Calculated properties

| Compound | Space group | Case | Method | Result |
|---|---|---|---|---|
| C2GeSi2Sn | #8 | uniaxial strain ε = -2% along [001] | SCAN | density of states within about 0.2 eV of the Fermi level 0.064 states/eV per atom |
| CMoNNb | #160 | - | MS2 | density of states within about 0.2 eV of the Fermi level 0.381 states/eV per atom; mean Fermi velocity 5.296 10⁵ m/s |